First-principles data

crystal  space group  case  method  remark  result
zinc blende gallium arsenide  F-43m  point defect Ir_Ga, net charge +1, 1 unpaired e⁻, 1E20 defects/cc, free-carrier scattering omitted  HSE06 (partly with r²SCAN force constants) + T-matrix and Boltzmann transport  the same calculation in r2SCAN missed its lab check on dopants that give free carriers; the defect's scattering is probably a little low; leaves out scattering by the defect's spin or reorientation; rough, as its electronic state depends on the k-points  lattice thermal conductivity κL at 300 K including only the force-constant perturbation of the defect 17.6 W/(m K)
amorphous InGa3Zn2O8 with an amorphous HfO2 overlayer  -  Hf atom (bonded to 8 O at 2.00 to 2.60 Å; 3.4 Å from the defect's centre; 3.0 Å into the amorphous HfO2 from the interface) at an O vacancy with added N (charge +5; 0.3 Å into the amorphous HfO2 from the interface) in a stack  PBEsol ΔSCF on HSE06 geometries  atoms' shifts narrowly missed their lab check; one small model of the interface; includes a wider rearrangement of the stack; atoms move off their sites; the frozen core made Hf's shifts 21% too large in test molecules  XPS binding-energy shift of Hf 4f from the same atom's defect-free value 0.55 eV; Hf 4f core-level shift in the initial-state approximation, with respect to the same atom in the absence of the defect 0.59 eV; final-state (screening) contribution to the Hf 4f binding energy shift relative to the same atom in the defect-free structure -0.04 eV
amorphous In-Zn oxide (In:Zn = 2:1)  -  O atom (bonded to 2 In and 2 Zn at 1.99 to 2.22 Å), defect-free, quenched sample 4  HSE06 on r²SCAN geometries  such values missed their lab check; a learned potential made the glass  ¹⁷O quadrupolar coupling constant C_Q 2.25 MHz
amorphous In-Ga-Zn oxide (In:Ga:Zn = 1:2:1)  -  In atom (with a share of the trapped electrons; neighbours O at 2.16, 2.28 and 2.52 Å; nearest metal Ga at 3.02 Å; 2.48 Å from the defect) at interstitial H (charge -1; as a hydroxyl; nearest metals In at 2.5 Å, Zn at 2.6 Å, In at 2.7 Å, In at 2.7 Å and Zn at 2.8 Å)  DFT (r2SCAN)  such values missed their lab check, which had only other elements; a learned potential made the glass; it may ionize in a larger cell; metals trap two of the electrons, and in HSE06 such forms are almost never as stable as charge +1; includes a lasting rearrangement of the glass; the sign means little, as η is near 1  nuclear quadrupole interaction constant C_Q(¹¹⁵In) -271 MHz; asymmetry parameter η of the electric field gradient tensor 0.96
α-AlF3(01-12) with one extra AlF3 formula unit  -  ligand transfer F* + Al(CH3)3 → CH3* + AlF(CH3)2, which hands CH3 to the added Al atom (originally bonded to 5 F; already with 2 CH3 in place of as many F), surface area of 1.92 nm² per cell  RPBE//r²SCAN+rVV10  r2SCAN+rVV10 missed its lab check on barriers; a lower path may exist; other bonds change too; the product has a lower form; the saddle may be that of another motion  max_(i<j) (Ej − Ei) along the reaction path, including desorption 2.16 eV
isolated Na atom on a single WSe2 layer  -  -  r²SCAN+rVV10  this method missed its lab check on barriers  Ed (hopping, easiest direction) 0.070 eV
gaseous Sb(NCO)3  -  name: tris(isocyanato)antimony  binary-encounter-Bethe (BEB) theory on G0W0 levels//ωB97X-D3(BJ)  not checked against measurements  Maxwell-averaged electron ionisation rate coefficient ⟨σv⟩ at Te = 2 eV 2.2e-16 m³/s; Maxwell-averaged electron ionisation rate coefficient ⟨σv⟩ at Te = 3 eV 2.2e-15 m³/s; Maxwell-averaged electron ionisation rate coefficient ⟨σv⟩ at Te = 5 eV 1.7e-14 m³/s; Maxwell-averaged electron ionisation rate coefficient ⟨σv⟩ at Te = 10 eV 9.9e-14 m³/s
clean Ir(111)  -  ordered monolayer of the carboxylic acid C13H10O2 (R-COOH → RCOO* + ½ H2, R = biphenyl-4-yl), areal density 3.93 nm⁻², 2-molecule supercell  r²SCAN+rVV10 on rev-vdW-DF2 geometries  this kind of calculation missed its lab check; such changes were mostly too negative  Φ_coated − Φ_uncoated -2.24 eV
amorphous In-Ga-Zn-O (In:Ga:Zn = 2:1:1)  -  nearest metal to an H on metal at an O vacancy holding one H (charge +1)  LAK ΔSCF on r²SCAN geometries  not checked against measurements; a learned potential made the glass  site-to-site variation (1σ) in the Ga 2p core-level shift across the 8 sites where the atom in question is Ga 0.24 eV
N on As's site with added H near the interface of Al2O3 on As-terminated In0.5Ga0.5As(001)  -  distance from interface 1 3.8 Å, within In0.5Ga0.5As, upper (001) face ending in As and adjoining Al2O3  DFT (r2SCAN)  one site in one model; one charge is only metastable; includes a wider rearrangement of the stack; the same calculation in HSE06 missed its lab check  thermodynamic charge-state transition energy (+1/-1) from the valence band top of In0.5Ga0.5As 0.45 eV; thermodynamic charge-state transition energy (0/-1) from the valence band top of In0.5Ga0.5As 0.44 eV
OH-terminated α-cristobalite SiO2(101) with 4.9 single Si-OH groups per nm²  -  band of the bend of OH bonded to Si (mixed with the Si-O stretch of OH bonded to Si; motion of the slab's own bonds; 3 modes per cell) at the reacting site after the step O-SiMe3* + AlMe3 → O-AlMe2* + SiMe4 (earlier: SiMe3(NMe2) binds at O-H and loses NMe2 as HNMe2), in-plane cell area of 1.6 nm²  r²SCAN+rVV10  not checked against measurements; the product may have lower forms  infrared band strength per cell for out-of-plane polarisation 260 km/mol
the aqueous cleavage of the Si-N bond of Si(NHSiH3)2F-NHSiH3 (a cluster model of silicon nitride) by H3PO4 with H3O⁺  -  3 further explicit waters, etchant at 1 mol/L, its parts already together, associative path  ωB97M-V/SMD//B3LYP-D4  this method missed its lab check; ωB97M-V's Si-N barriers are far below those from measured etch rates  gas-phase electronic contribution to the activation free energy at 25 °C -58.5 kJ/mol; implicit-solvent correction to the activation free energy at 25 °C 10.9 kJ/mol; contribution of the zero-point energy change to the free energy of activation at 25 °C 18.3 kJ/mol; finite-temperature enthalpy correction to the Gibbs free energy barrier (without ZPVE) at 25 °C -0.4 kJ/mol
cubic Al4Sb3As  P-43m  point defect Co_Al, chemically ordered alloy, elemental reservoirs (Δμi = 0 for all species)  hybrid DFT (HSE06)  a hybrid suits this metal reservoir poorly; not checked against measurements  formation energy ΔEf with the Fermi level at the center of the bandgap 0.88 eV; defect charge state q (EF at midgap) -1 e; defect formation energy at the valence band maximum (q = -1) 1.59 eV
elementary step CH3CHI* + * → CH2CHI* + H* on Pt(111)  -  -  rev-vdW-DF2  -  C-H bond length in the transition state (breaking bond) 1.54 angstrom; abs(ν_imag) at the TS, rigid slab 815 cm⁻¹; net Bader charge on the adsorbate in the activated complex 0.30 e; zero-point energy contribution to the forward activation barrier -0.14 eV
amorphous In-Ga-Zn oxide (In:Ga:Zn = 1:3:6)  -  O atom (bonded to 1 Ga and 3 Zn at 1.84 to 2.35 Å), defect-free, quenched sample 5  HSE06 on r²SCAN geometries  such values missed their lab check; a learned potential made the glass; the sign means little, as η is near 1  ¹⁷O quadrupolar coupling constant C_Q -2.77 MHz
amorphous phase of GeS2  -  reaction S-S + CH3OH → S-OCH3 + H-S of one molecule with one S-S bond, at one 2.06 Å bond picked for a low product, with the attacked S bonded to 1 S and 1 Ge, and the leaving S to 1 S and 1 Ge at an angle of 95° to the bond  r²SCAN on r²SCAN+rVV10 geometries  the same calculation in r2SCAN+rVV10 missed its lab check on reaction energies; a learned potential made the glass  net reaction energy E_rxn (reference: molecule in vacuum and empty glass matrix, negative values favorable) 0.83 eV
parallel-plate capacitor of wurtzite-type Zn0.67Mg0.33O(0001) with both Rh(111) plates grounded  -  8 cation planes, zigzag-chain ordered alloy of the minority cation, fcc Rh clamped to the film's in-plane lattice parameter, abrupt single-domain supercell, at the interface facing the tail of P  r²SCAN+rVV10  not checked against measurements  areal density of Mg(film)–Rh(electrode) contacts 8.6 per nm²; shortest Mg(film)–Rh(electrode) distance 2.83 angstrom; ⟨d⟩ of Mg(film)–Rh(electrode) contacts 3.10 angstrom
clean InP(110) surface after uptake of 2.7 Cl atoms/nm²  -  removal of one surface atom as InCl(g), surface area of 1.47 nm² per cell  rev-vdW-DF2//r²SCAN+rVV10  not checked against measurements; a rebuilt layer, which a real surface needn't reach; an upper bound  lowest removal energy found among the sites, with any ligands supplied by the surface 2.06 eV
O3 adsorbed on bare Ag(111)  -  coverage 0.87 per nm², intact  vdW-DF2  -  shortest O(adsorbate)-Ag(surface) bond length 2.28 angstrom
reaction NiCp(NO)* → Ni(Cp)* + NO* on Al/Ni-terminated NiAl(110) precovered with 22.4 Ni per nm²  -  in-plane cell area 0.94 nm²  rev-vdW-DF2  this method missed its lab check on clean surfaces' barriers; the surface itself rearranges; the layer rearranges into a higher form than its reference, and a lower one may exist; an adsorbed state may be short-lived  activation energy from the adsorbed reactant 0.41 eV
bare TiC(100)  -  ordered monolayer of the thiol C10H5F17S (R-SH → RS* + ½ H2, R = 1H,1H,2H,2H-perfluorodecyl), 2.68 molecules per nm², 1 per cell  rev-vdW-DF2  not checked against measurements  energy change per molecule on reaction of the gas with the uncoated surface (negative if energy is released) -1.62 eV; ΔE_rxn per unit area (vs uncoated surface + gas, negative if exothermic) -4.3 eV/nm²; work function of the surface without the monolayer 4.70 eV
amorphous In-Ga-Zn-O (In:Ga:Zn = 2:3:1)  -  Ga atom (bonded to 4 O; 3.96 Å from the defect) at interstitial H (charge -1; as a hydroxyl; nearest metals Ga at 2.6 Å, Ga at 2.6 Å, Ga at 2.8 Å, Ga at 3.4 Å and Zn at 3.4 Å)  DFT (r2SCAN)  not checked against measurements; a learned potential made the glass; it may ionize in a larger cell; metals trap two of the electrons, and in HSE06 such forms are almost never as stable as charge +1; without the cell's charged background, about 0.2 eV higher per unit of positive charge; with the core hole its sign may differ  initial-state contribution to the Ga 1s binding energy shift from the average over Ga atoms in the defect-free film -0.27 eV; Ga 1s BE shift (initial state only, same atom, defective minus pristine) 0.06 eV
InGaZnO4  P2/m  Ga on Zn's site next to a vacancy of In, with its cations ordered, on the In site with 6 O neighbours at a mean 2.19 Å, net spin 2 μB at charge +2 and 1 μB at charge +1  DFT (r2SCAN)  the same atoms are lower as another defect; one charge would lose its carrier to a band; from an extrapolated curve; such values missed their lab check  relaxation energy in charge state +2, from the equilibrium geometry of charge state +1 0.50 eV; Huang–Rhys factor in charge state +2, starting from the geometry of charge state +1 14
zero-bias MIM junction of FE Hf0.5Zr0.5O2(001) (Pca2_1) with W(110) on both sides  -  8 cation planes, ordered alloy film, bcc W strained in-plane to the film, monodomain with abrupt interfaces, P from cubic fluorite, up-polarized (bottom to top), one interstitial H between planes 2 and 3 of cations from the bottom, density one per 79 Å², neutral cell, planes numbered from the interface P points away from  r²SCAN+rVV10  not checked against measurements  out-of-plane polar offset Δz(cation–anion) at cation plane 2 0.26 angstrom; out-of-plane polar offset Δz(cation–anion) at cation plane 3 0.33 angstrom; out-of-plane polar offset Δz(cation–anion) at cation plane 4 0.33 angstrom; out-of-plane polar offset Δz(cation–anion) at cation plane 5 0.33 angstrom; out-of-plane polar offset Δz(cation–anion) at cation plane 6 0.33 angstrom; out-of-plane polar offset Δz(cation–anion) at cation plane 7 0.34 angstrom